Computed values

Within vdW-DF3-opt2, Tc3NbHf2 (space group P4/mmm) is found to have an energy of formation of -0.4 eV/atom.

Within r²SCAN, Y2AsS (space group R-3m) is found to have a phonon-limited resistivity at 300 K along the best direction in r2SCAN, with any correction for spin-orbit coupling of 16.05 μΩ cm.